First-principles data

- L10 IrMn in P4/mmm, +5.4% shear strain between [110] and [001]: GGA-PBEsol net moment 0.00 μB/atom
- VZr2TiN4 in Cmmm: LDA net moment 0.08 μB/atom
- TaFe2Rh in I4/mmm: LDA net moment 0.94 μB/atom
- RhCo4 in R-3m: HSE06 net moment 1.75 μB/atom